At the r2SCAN+rVV10 level, the band of the Ru-C stretch of CH bonded to two C and Ru (the lower in wavenumber of 2 such; one mode per cell) at the reacting site before the step O-H* + O-Ru(EtCp)* → (O)2Ru* + EtCpH (earlier: Ru(EtCp)(dmpd) binds at O-H and loses dmpd as Hdmpd; dmpd = 2,4-dimethylpentadienyl) on a-SiO2 with 4.1 surface OH sites per nm² (simulation cell of 1.5 nm²) (remark: not checked against measurements; one small patch, and a learned potential made the glass) shows an infrared intensity per cell for polarization perpendicular to the surface of 0.2 km/mol.